compound & space group & functional & crystal density [g/cm^3] & formation energy ΔEcp relative to the most competing phases [meV atom⁻¹] & atomisation energy per atom [eV/atom] \\
\hline
CsAs4F13 & I-4 & DFT-r2SCAN & 3.70 & -19 & 3.71 \\